Simulation summary

In4AsPBi2 [I-4] by HSE06 → energy relative to the composition-weighted average of In2AsBi and In2PBi in their I-42d forms 0.590 meV atom⁻¹